First-principles data

We ran DFT (r2SCAN) on an O atom (bonded to 2 Ga and 2 Zn; 2.85 Å from the defect) at an O vacancy holding one H (charge -1; as H on metal; the missing O was bonded to 2 Ga and 1 Zn; nearest metals Ga at 1.8 Å, Zn at 2.0 Å, Ga at 2.8 Å, Zn at 3.1 Å and Zn at 3.6 Å) in a-InGaZnO$_4$ at a low density of 5.24 g/cm³ (remark: not checked against measurements; a learned potential made the glass; it may ionize in a larger cell; metals trap two of the electrons, and in HSE06 such forms are almost never as stable as charge +1; without the cell's charged background, about 0.2 eV higher per unit of positive charge; with the core hole its sign may differ) and found that its initial-state O 1s core-level binding energy shift relative to the O average in the defect-free film is 0.70 eV and its initial-state chemical shift of the O 1s XPS binding energy from the same atom's defect-free value is -0.04 eV.